DFT results

With DFT (LDA), we obtain for InAu<sub>2</sub>Sb<sub>3</sub> in P3m1 (remark: doubtful: it includes the strain energy of another functional's geometry) a formation energy of 0.15 eV/atom.
Calculations on MgCdZn<sub>4</sub>O<sub>6</sub> in Cm with DFT (r2SCAN) yield a formation energy of -1.76 eV/atom.
With DFT (r2SCAN), we obtain for MgCd<sub>2</sub>ZnS<sub>4</sub> in P3m1 a formation energy of -1.03 eV/atom.
With DFT-PBE, we obtain for Sn<sub>5</sub>As<sub>3</sub> in R3m a formation energy of 0.01 eV/atom.